Calculated properties

Formula, Symmetry, Theory, Harmonic mean of the directional hole effective masses [m0]
ordered In0.25Al0.75P, R3m, mBJ, 0.418